According to HSE06, AlBN2 (P-4m2) (+1% biaxial strain in the (110) plane) has a calculated smallest direct gap of 4.395 eV.

According to r2SCAN, tetragonal Na<sub>2</sub>Mg<sub>3</sub>P<sub>2</sub>S (P4/mmm, tetragonal) (-2.4% biaxial strain in the (001) plane) has a calculated band gap of 0.00 eV.

At the SCAN level, Nb2W3C2N3 (P-6m2) (remark: doubtful: it includes the strain energy of another functional's geometry) shows an energy of formation of -0.48 eV per atom.

At the PBE level, RhCo (P-6m2) shows an energy of formation of 0.05 eV per atom.

According to PBE, wurtzite BeO (+3% uniaxial strain along [11-20], other dimensions held) has a calculated band gap of 7.12 eV. In experiments on unstrained BeO (bromellite, P63mc), the band gap is 10.2 eV.

According to revPBE, orthorhombic Cu<sub>2</sub>PtCo (Pmmm, orthorhombic) (remark: doubtful: it includes the strain energy of another functional's geometry) has an energy of formation of 0.07 eV per atom.

According to PBE, tetragonal GaAlN<sub>2</sub> (P4/mmm, tetragonal) has a calculated smallest direct gap of 2.293 eV.

According to r2SCAN, monoclinic Hg<sub>5</sub>S<sub>4</sub>Se (Cm, monoclinic) has a mean distance from the Hg site to its 4 nearest neighbours of 2.594 Å.

According to PBE, rock-salt ZnO (Fm-3m) (+4.5% shear strain between [110] and [001]) has an energy relative to the unstrained cell of 5.271 meV/atom and a shear stress of 3.678 GPa.

According to PBE, HfMoN2 (P3m1) (remark: doubtful: it includes the strain energy of another functional's geometry) has an energy of formation of -0.83 eV per atom.

At the PBE level, monoclinic TiLa<sub>2</sub>MgO<sub>6</sub> (P2<sub>1</sub>/c, monoclinic) (+3% uniaxial strain along [100]) shows a longest distance from O to its first shell of neighbours of 2.129 Å and a mean transverse strain of -0.879 %.

At the SevenNet-0 (machine-learned potential) level, orthorhombic HfGeO<sub>4</sub> (Cmmm, orthorhombic) (remark: without LO-TO splitting) shows a top optical phonon of 767 cm⁻¹.

According to r2SCAN, trigonal Mo<sub>2</sub>SSe<sub>3</sub> (P-3m1, trigonal) (P-3m1 order with 5% unlike pairs) (remark: doubtful: it includes the strain energy of another functional's geometry) has an energy relative to the P3m1 order of 0.866 meV/atom.

According to r2SCAN, a sheet of ScTeCl has a calculated band gap of 2.34 eV.

At the PBEsol level, Hf3ZrO8 (Amm2) (-1.6% uniaxial strain along [010]) shows a mean electron mass of 0.87 electron masses.

At the PBEsol level, monoclinic Cd<sub>5</sub>S<sub>4</sub>Se (Cm, monoclinic) (+1% biaxial strain in the (010) plane) shows a volume of 25.7 Å³ per atom.